Relaxed structures from a DFT study of the step Si-H* + Ir(acac)3 → Si-Ir(acac)2* + Hacac on Si(100)-(2×1), with one H on each dimer atom

They can include metastable forms, forms that only their symmetry keeps from distorting, and reference structures, such as a clean host or a free molecule. Many lattices were held, and may come from another functional. Learned potentials proposed many of the starting structures, and made any amorphous part.

A slab (10 C, 37 H, 1 Ir, 4 O and 56 Si atoms), relaxed in r2SCAN+rVV10 with the first 32 atoms held:
108
Lattice="10.8715 0 0 0 10.8715 0 0 0 24" pbc="T T F"
H 0.806 0.806 4.755
H 6.239 0.804 4.75
H 1.912 1.912 4.755
H 7.35 1.914 4.75
H 3.524 3.524 4.755
H 8.957 3.522 4.75
H 4.63 4.63 4.755
H 10.068 4.632 4.75
H 0.804 6.239 4.75
H 6.242 6.242 4.755
H 7.348 7.348 4.755
H 1.914 7.35 4.75
H 3.522 8.957 4.75
H 8.959 8.959 4.755
H 4.632 10.068 4.75
H 10.066 10.066 4.755
Si 0 0 5.678
Si 5.436 0 5.678
Si 2.718 2.718 5.678
Si 8.154 2.718 5.678
Si 0 5.436 5.678
Si 5.436 5.436 5.678
Si 2.718 8.154 5.678
Si 8.154 8.154 5.678
Si 4.077 1.359 7.037
Si 9.513 1.359 7.037
Si 1.359 4.077 7.037
Si 6.795 4.077 7.037
Si 4.077 6.795 7.037
Si 9.513 6.795 7.037
Si 1.359 9.513 7.037
Si 6.795 9.513 7.037
Si 8.13 0.022 8.393
Si 5.468 2.684 8.391
Si 10.843 2.743 8.384
Si 8.175 5.416 8.4
Si 2.696 5.458 8.384
Si 0.017 8.137 8.394
Si 5.418 8.177 8.388
Si 2.739 10.85 8.399
Si 4.082 4.071 9.645
Si 1.335 1.359 9.663
Si 6.801 6.813 9.675
Si 9.504 9.517 9.677
Si 6.803 1.348 9.844
Si 9.506 4.06 9.832
Si 1.361 6.797 9.816
Si 4.1 9.519 9.828
Si 2.713 2.717 10.948
Si 10.841 0.015 11
Si 5.442 5.428 10.955
Si 8.148 8.178 11.016
Si 0 5.43 11.201
Si 2.733 8.159 11.199
Si 8.165 2.69 11.256
Si 5.465 10.853 11.26
Si 3.996 1.433 12.432
Si 1.43 3.999 12.432
Si 4.159 6.717 12.43
Si 9.453 6.858 12.448
Si 1.298 9.593 12.423
Si 6.726 4.149 12.45
Si 9.565 1.254 12.564
Si 6.901 9.45 12.577
Si 2.205 0.518 13.649
Si 4.895 3.247 13.615
Si 3.207 4.946 13.637
Si 10.431 8.621 13.644
Si 0.515 2.233 13.685
Si 7.667 5.926 13.667
Si 5.944 7.598 13.677
Si 8.707 10.324 13.897
H 0.123 8.154 14.936
H 2.594 0.132 15.037
H 5.199 2.86 15.011
H 2.845 5.31 15.043
H 0.206 2.661 15.079
H 8.049 5.551 15.063
H 5.525 7.835 15.081
H 3.956 9.266 15.937
O 7.737 1.645 16.245
Ir 8.391 10.619 16.164
O 6.558 9.817 16.251
H 6.872 4.006 16.443
O 10.163 0.591 16.563
H 10.489 6.514 16.579
O 8.992 8.75 16.601
C 5.546 10.495 16.648
C 6.579 1.91 16.724
C 5.528 0.999 16.906
H 1.901 1.217 16.897
C 4.321 9.667 16.887
C 6.42 3.332 17.172
C 10.116 8.517 17.17
C 0.2 10.84 17.216
H 4.6 1.407 17.285
H 5.375 3.603 17.327
H 3.524 10.243 17.349
C 10.338 7.075 17.507
H 4.581 8.81 17.514
C 0.225 9.467 17.49
C 1.285 0.867 17.731
H 9.443 6.667 17.983
H 1.091 9.1 18.027
H 6.963 3.458 18.116
H 0.826 1.75 18.182
H 0.332 6.93 18.152
H 1.918 0.369 18.465

A slab (10 C, 37 H, 1 Ir, 4 O and 56 Si atoms), relaxed in rev-vdW-DF2 with the first 32 atoms held:
108
Lattice="10.8715 0 0 0 10.8715 0 0 0 24" pbc="T T F"
H 0.806 0.806 4.755
H 6.239 0.804 4.75
H 1.912 1.912 4.755
H 7.35 1.914 4.75
H 3.524 3.524 4.755
H 8.957 3.522 4.75
H 4.63 4.63 4.755
H 10.068 4.632 4.75
H 0.804 6.239 4.75
H 6.242 6.242 4.755
H 7.348 7.348 4.755
H 1.914 7.35 4.75
H 3.522 8.957 4.75
H 8.959 8.959 4.755
H 4.632 10.068 4.75
H 10.066 10.066 4.755
Si 0 0 5.678
Si 5.436 0 5.678
Si 2.718 2.718 5.678
Si 8.154 2.718 5.678
Si 0 5.436 5.678
Si 5.436 5.436 5.678
Si 2.718 8.154 5.678
Si 8.154 8.154 5.678
Si 4.077 1.359 7.037
Si 9.513 1.359 7.037
Si 1.359 4.077 7.037
Si 6.795 4.077 7.037
Si 4.077 6.795 7.037
Si 9.513 6.795 7.037
Si 1.359 9.513 7.037
Si 6.795 9.513 7.037
Si 8.13 0.021 8.404
Si 5.468 2.683 8.403
Si 10.842 2.743 8.395
Si 8.174 5.417 8.412
Si 2.697 5.458 8.396
Si 0.016 8.138 8.406
Si 5.417 8.177 8.399
Si 2.738 10.851 8.412
Si 1.332 1.359 9.685
Si 4.082 4.071 9.667
Si 6.8 6.815 9.7
Si 9.503 9.516 9.701
Si 1.361 6.797 9.835
Si 4.1 9.519 9.847
Si 6.802 1.346 9.864
Si 9.503 4.058 9.851
Si 10.838 0.017 11.034
Si 2.711 2.717 10.978
Si 5.442 5.427 10.988
Si 8.146 8.18 11.054
Si 10.869 5.429 11.225
Si 2.733 8.159 11.226
Si 8.163 2.686 11.285
Si 5.465 10.851 11.29
Si 3.995 1.431 12.469
Si 1.426 4.003 12.469
Si 6.727 4.145 12.491
Si 4.157 6.719 12.469
Si 9.454 6.854 12.488
Si 1.301 9.593 12.46
Si 9.561 1.255 12.609
Si 6.9 9.454 12.627
Si 2.205 0.518 13.698
Si 0.511 2.241 13.736
Si 4.894 3.244 13.663
Si 3.2 4.95 13.689
Si 7.671 5.92 13.721
Si 5.941 7.597 13.731
Si 10.44 8.614 13.694
Si 8.712 10.324 13.954
H 0.151 8.136 14.989
H 2.6 0.125 15.094
H 0.196 2.679 15.139
H 5.205 2.842 15.065
H 2.831 5.321 15.106
H 8.059 5.536 15.126
H 5.51 7.833 15.144
H 3.924 9.284 15.999
Ir 8.403 10.631 16.239
O 7.743 1.661 16.323
O 6.571 9.815 16.328
H 6.885 4.035 16.534
O 10.175 0.614 16.636
H 10.531 6.506 16.636
O 9.013 8.756 16.669
C 5.546 10.494 16.721
C 6.572 1.925 16.797
C 5.521 1.005 16.971
H 1.935 1.251 16.956
C 4.322 9.654 16.96
C 10.15 8.523 17.234
H 4.581 1.413 17.349
C 6.406 3.351 17.251
C 0.228 10.86 17.284
H 5.35 3.627 17.378
H 3.532 10.22 17.466
C 10.375 7.074 17.57
H 4.596 8.77 17.558
C 0.26 9.48 17.55
C 1.313 0.897 17.797
H 9.475 6.66 18.052
H 1.138 9.11 18.084
H 6.924 3.474 18.219
H 0.377 6.931 18.22
H 0.849 1.786 18.253
H 1.954 0.399 18.537

A slab (10 C, 37 H, 1 Ir, 4 O and 56 Si atoms), relaxed in PBEsol with the first 32 atoms held:
108
Lattice="10.8715 0 0 0 10.8715 0 0 0 24" pbc="T T F"
H 0.806 0.806 4.755
H 6.239 0.804 4.75
H 1.912 1.912 4.755
H 7.35 1.914 4.75
H 3.524 3.524 4.755
H 8.957 3.522 4.75
H 4.63 4.63 4.755
H 10.068 4.632 4.75
H 0.804 6.239 4.75
H 6.242 6.242 4.755
H 7.348 7.348 4.755
H 1.914 7.35 4.75
H 3.522 8.957 4.75
H 8.959 8.959 4.755
H 4.632 10.068 4.75
H 10.066 10.066 4.755
Si 0 0 5.678
Si 5.436 0 5.678
Si 2.718 2.718 5.678
Si 8.154 2.718 5.678
Si 0 5.436 5.678
Si 5.436 5.436 5.678
Si 2.718 8.154 5.678
Si 8.154 8.154 5.678
Si 4.077 1.359 7.037
Si 9.513 1.359 7.037
Si 1.359 4.077 7.037
Si 6.795 4.077 7.037
Si 4.077 6.795 7.037
Si 9.513 6.795 7.037
Si 1.359 9.513 7.037
Si 6.795 9.513 7.037
Si 8.129 0.023 8.391
Si 5.471 2.682 8.39
Si 10.841 2.744 8.385
Si 8.176 5.416 8.402
Si 2.694 5.46 8.383
Si 0.018 8.135 8.392
Si 5.416 8.178 8.387
Si 2.739 10.849 8.401
Si 4.081 4.071 9.639
Si 1.331 1.356 9.665
Si 6.802 6.817 9.677
Si 9.504 9.515 9.673
Si 6.804 1.349 9.843
Si 9.505 4.059 9.834
Si 1.36 6.796 9.816
Si 4.1 9.519 9.829
Si 2.713 2.717 10.943
Si 10.836 0.01 11.004
Si 5.44 5.428 10.953
Si 8.151 8.182 11.021
Si 10.87 5.43 11.202
Si 2.731 8.156 11.196
Si 8.168 2.686 11.255
Si 5.471 10.851 11.256
Si 4 1.431 12.419
Si 1.431 3.999 12.427
Si 6.725 4.146 12.441
Si 4.156 6.717 12.425
Si 1.294 9.584 12.423
Si 9.452 6.857 12.452
Si 9.56 1.247 12.568
Si 6.911 9.461 12.58
Si 2.207 0.516 13.63
Si 4.896 3.243 13.607
Si 3.213 4.939 13.63
Si 0.522 2.225 13.669
Si 7.654 5.931 13.656
Si 5.943 7.606 13.663
Si 10.421 8.624 13.652
Si 8.71 10.328 13.922
H 2.605 0.131 15.033
H 5.213 2.842 15.016
H 0.107 8.157 14.966
H 0.217 2.637 15.083
H 2.851 5.301 15.05
H 8.025 5.55 15.069
H 5.53 7.869 15.082
H 3.987 9.268 15.984
Ir 8.418 10.631 16.198
O 7.782 1.65 16.276
O 6.601 9.823 16.305
H 6.919 4.03 16.421
O 10.174 0.614 16.586
H 10.571 6.529 16.641
O 9.009 8.774 16.64
C 6.612 1.93 16.734
C 5.582 10.508 16.689
H 1.978 1.167 16.844
C 5.558 1.019 16.916
C 4.361 9.681 16.938
C 6.449 3.358 17.157
C 10.142 8.539 17.205
C 0.231 10.863 17.223
H 4.618 1.436 17.288
H 5.393 3.633 17.287
H 3.556 10.266 17.403
C 0.259 9.49 17.504
C 10.359 7.102 17.563
H 4.622 8.821 17.577
C 1.334 0.887 17.699
H 9.438 6.68 17.998
H 1.138 9.121 18.04
H 0.902 1.819 18.098
H 6.975 3.505 18.119
H 0.328 6.971 18.259
H 1.95 0.405 18.473
